When a neutral Ga vacancy in GaO (P41212) (Ga-rich) is calculated with r2SCAN meta-GGA, the formation enthalpy is 5.48 eV. We ran r2SCAN meta-GGA on orthorhombic LaNiSi2 (lanthanum nickel silicide) (Cmcm, no. 63) and found that its shortest Ni–Si bond length is 2.34 Å and its shortest La–Si bond length is 3.13 Å. We ran r²SCAN+rVV10 on a self-trapped hole in rock-salt BaTe (Fm-3m) (remark: no self-trapped carrier was found) and found that its polaron binding energy is 0.00 eV. We ran HSE06 hybrid DFT on Si on the N site (Si_{N}) in rhombohedral barium nitride hydride (R-3m, no. 166) and found that its triple donor level (+2/+3) above Ev is 1.06 eV and its triple donor level (+2/+3) below Ec is 0.93 eV. We ran r2SCAN meta-GGA on a (001)-oriented surface of orthorhombic Ba2FeNi2N2 (barium iron nickel nitride) (Cmce, no. 64) (Fe-terminated, with Ba beneath and, on the other side, Ba-terminated, with N beneath) and found that its γ_avg is 0.87 J m-2 and its mean direction-averaged surface stress (tensile positive) is 1.6 N/m. We ran r2SCAN meta-GGA on η-Al2NiTi3O (100) (terminated by 4 Ti, with Ti beneath) and found that its work function Φ is 3.70 eV. When rock-salt magnesium selenide (311) (Fm-3m, no. 225) (terminated by a half-occupied layer of Mg, with Se beneath) is calculated with r2SCAN meta-GGA, the outward relaxation of surface Mg atoms relative to the slab center is -0.54 Å. When Hg on the Ag site (Hg_{Ag}) in tetragonal HgAg2SiS4 (I-42m, no. 121) is calculated with HSE06 hybrid DFT, the donor level (0/+1) above Ev is 1.51 eV and the donor ionization energy (0/+1) is 0.02 eV.